Simulation summary

According to r2SCAN meta-GGA, the (110) facet of Ni5 Sc4 Zr1 (space group P4/mmm) (6.6 Å thick layer) has a density of states within about 0.2 eV of the Fermi level of 0.676 states/eV per atom.
According to r2SCAN+rVV10, Pt substituting for Ir (9-fold site) in Ir5Sn7 (space group I4mm) (1 in 15) has a substitution energy of -0.33 eV.
According to HSEsol, Co1 Fe1 Pt1 (space group I4mm) has a magnetic moment of 1.86 μB/atom.
According to HSE06 hybrid DFT, the (100) facet of Al1 Mg2 Na1 S4 (space group I4̄2m) (6.0 Å thick layer) has a surface energy of 0.71 J/m2.
According to PET-OMat-S (machine-learned potential), Fe5 Pd1 Pt4 (space group P4/mmm) has a lowest optical phonon at the zone centre (negative if imaginary) of 55.75 cm⁻¹.
At the r2SCAN meta-GGA level, La3ScO6 (space group Amm2) shows a computed smallest direct gap of 4.193 eV.
At the optB88-vdW level, the (10-10) surface of LaIrSb (space group P-62m) (6.5 Å film) shows a computed band gap of 0.00 eV.
At the r2SCAN meta-GGA level, Co1 Fe2 Ni1 (space group Pmmm) shows a density of states within about 0.2 eV of the Fermi level of 0.795 states/eV per atom, a mean Fermi velocity of 3.591 10⁵ m/s, a spin polarisation near the Fermi level of -67.45 % and a largest spin moment on one atom of 2.804 μB.
At the r2SCAN meta-GGA level, P incorporated on the Se sublattice (P_Se) in ordered Sc₂Se₀.₅Te₂.₅ (space group C2/m) (1 out of 4) shows a lattice constant a of 17.73 Å, a lattice constant b of 4.047 Å, a lattice constant c of 8.232 Å, a mean distance from the doped site to its 6 nearest neighbours of 2.751 Å and a change in volume per atom of -1.166 %.
According to r2SCAN+rVV10, the (110) facet of Be1 H2 (space group I4̄2d) (5.6 Å thick layer) has a computed band gap of 4.54 eV.
According to OFR2, Co2 Fe1 Ga1 (space group Fm3̄m) has a density of states within about 0.4 eV of the Fermi level of 0.371 states/eV per atom, a spin polarisation near the Fermi level of 15.91 % and a largest spin moment on one atom of 2.780 μB.
According to r2SCAN+D3(BJ), the (100) surface of CaRh2GeP (space group I4mm) (8.0 Å film) has a surface energy of 1.73 J/m2.
According to vdW-DF3-opt2, B25 In2 P27 (space group R3m) (large pair separation) (remark: doubtful: it includes the strain energy of another functional's geometry) has an interaction energy of the pair (negative for attraction) of -0.952 eV.
According to SOGGA11, a neutral Au monovacancy (V_Au) (site 3 of 5) in Ag3 Au12 Cu1 (space group P4/mmm) (32-atom cell, μi = μi(pure element)) (remark: doubtful: it includes the strain energy of another functional's geometry) has a formation energy of 0.75 eV.
At the r2SCAN meta-GGA level, Se substituting for S (site 2 of 2) in Ag2Al2S3Te (space group C2) (5.56% Se) shows a computed widest gap near the Fermi level of 2.040 eV and a computed gap between filled and empty levels of 2.040 eV.
At the DFT (PBEsol) level, a neutral H interstitial in NiTaO4 (space group I41md) (36-atom cell) shows a largest shift of a host atom of 0.246 Å.
According to TASK, Ir incorporated on the Hf sublattice (Ir_Hf) in tetragonal SrHfO₃ (space group I4/mcm) (1 out of 8) has a computed widest gap near the Fermi level of 2.212 eV and a computed gap between filled and empty levels of 0.387 eV. As measured, undoped SrHfO3 (cubic perovskite, Pm-3m) has a band gap of 6.1 eV.
According to r2SCAN meta-GGA, V3FeGaSe8 (space group R3m) has a density of states within about 0.4 eV of the Fermi level of 0.375 states/eV per atom, a spin polarisation near the Fermi level of -30.21 % and a largest spin moment on one atom of 3.041 μB.
At the vdW-DF2 level, the (110) facet of Fe1 Pd1 Pt4 (space group P4/mmm) (5.8 Å thick layer) (remark: doubtful: it includes the strain energy of another functional's geometry) shows a surface energy of 1.40 J/m2.
At the PET-MAD-S 1.6 (machine-learned potential) level, As1 Sn3 Te2 (space group C2/m) shows a volume of 29.4 Å³/atom.
At the HSE06 hybrid DFT level, the (001) facet of Bi1 S1 Te1 (space group C2/m) (5.6 Å thick layer) shows a computed smallest direct gap of 1.501 eV.
According to rVV10, neutral In on the Te site (In_Te) (site 2 of 3) in In8 S2 Se3 Te3 (space group Pm) (supercell of 32 atoms) has a computed gap between filled and empty levels of 0.000 eV.
At the DFT (PBEsol) level, Ga incorporated on the Ge sublattice (Ga_Ge) in Ge1 Sc2 Si1 V2 (space group P4mm) (1 out of 4) shows a density of states within about 0.4 eV of the Fermi level of 0.851 states/eV per atom, a spin polarisation near the Fermi level of 1.19 %, a net spin moment of the cell of 2.345 μB and a largest spin moment on one atom of 0.137 μB.
At the r2SCAN meta-GGA level, Zr incorporated on the Ca sublattice (Zr_Ca) in Al1 Ca1 Ga2 In1 Ir1 (space group Pmma) (1 out of 4) shows a density of states within about 0.4 eV of the Fermi level of 0.204 states/eV per atom.
According to HSE06 hybrid DFT, the (100) surface of AuCu2In4 (space group C2/m) (3.6 Å film) has a work function of 3.87 eV.
According to HSE06 hybrid DFT, Ca4 Co3 Mg2 Rh1 (space group C2) (remark: doubtful) has a formation energy of -0.09 eV/atom.
At the r2SCAN meta-GGA level, a (001) film of Fe2Ir5Ni2 (about 11 Å thick (on the ordered crystal's own axes)) (remark: not the ground state) shows a magnetic moment of 0.78 μB/atom.
At the HSE06 hybrid DFT level, a two-dimensional crystal of Ge8 S3 Se3 Te2 (space group Cm) (1L) shows a computed band gap of 1.57 eV.
At the HSE06 hybrid DFT level, neutral Ti on the Si site (Ti_Si) in Pd5 Si1 Ti1 (space group P4/mmm) (supercell of 28 atoms) shows a density of states within about 0.4 eV of the Fermi level of 0.223 states/eV per atom.
According to DFT-LDA, neutral O in an interstitial position (Oᵢ) in Ge1 I1 La1 (space group P3̄m1) (24-atom cell, μi = μi(pure element)) (remark: doubtful: it includes the strain energy of another functional's geometry) has a formation energy of -4.15 eV.
According to DFT-LDA, a neutral Si monovacancy (V_Si) (site 1 of 6) in C5 Ge1 Si6 (space group Pm) (24-atom cell, μi = μi(pure element)) (remark: doubtful: it includes the strain energy of another functional's geometry) has a formation energy of 0.53 eV.
According to r2SCAN meta-GGA, the (101) facet of Ga1 Zn1 Zr4 (space group P4/mcc) (8.2 Å thick layer) has a work function of 3.56 eV.